[r²SCAN] Gd3Al5O12 in Ia-3d, interstitial Na: intercalation voltage for one added Na atom = -4.47 V, ΔV_rel(Na_i) = 17.5 Å^3, ΔM_tot of the cell on adding one Na atom = 1 Bohr magnetons